First-principles data

## C13H15N2O5PS in P-1
r²SCAN+rVV10 results
computed minimum direct band gap: 3.25 eV